Q: What does LDA give for the cerium tin sulfide Ce2SnS5 in Pbam ((100) biaxial strain, ε = -0.5%)?
A: The longest center-to-vertex distance in the S coordination polyhedron is 2.748 Å and the out-of-plane strain ε⊥ for the (100) orientation is 0.415 %.